DFT results

With HISS, we obtain for the (1 0 0) surface plane of double perovskite Sr2CuOsO6 (t_film = 8.0 Å) a net spin moment of 0.2 μB/atom. Calculations on zircon-type ytterbium orthovanadate with PBEsol (remark: 4f moments left out) yield a net spin moment of 0.0 μB/atom.